Computed values

When a Ni atom (in C3NiO3; bonded to 3 C, and to 2 Ni and Al of the surface) of reacted Ni(CO)4 (split into C3NiO3 (on Al and Ni) and CO (on Ni)) on bare NiAl(110) (coverage 1.08 per nm²) is calculated with r2SCAN ΔSCF on r2SCAN+rVV10 geometries (remark: its lab check passed, but had no case like this; other products may be lower; less sure for a transition metal in a compound), the core-level Ni 2p3/2 binding energy (from the Fermi level, calibrated to one measured line) is 853.77 eV, the core-level Ni 2p3/2 binding-energy shift (relative to the substrate's own line) is 0.90 eV, the initial-state part of the Ni 2p3/2 shift (relative to the substrate's own line) is 0.69 eV and the final-state (screening) part of the Ni 2p3/2 shift (relative to the substrate's own line) is 0.21 eV.